Calculated properties

- Al<sub>2</sub>LaYO<sub>6</sub> [R-3]: r2SCAN volume per atom 13.7 Å³/atom
- Zn<sub>3</sub>Pb<sub>2</sub>S<sub>2</sub>Se<sub>3</sub> [R3m]: r2SCAN volume per atom 26.6 Å³/atom